Compound	Theory	Remark	Log10 of an upper bound on the high-pressure rate constant in s⁻¹ (200 °C)	Log10 of an upper bound on the high-pressure rate constant in s⁻¹ (300 °C)	Log10 of an upper bound on the high-pressure rate constant in s⁻¹ (400 °C)
gas-phase reaction AlMe2(NMe2) → AlMe(NMe2) + Me	a collision-limit estimate on PBE0-D3(BJ)	not checked against measurements	-18.8	-12.3	-7.7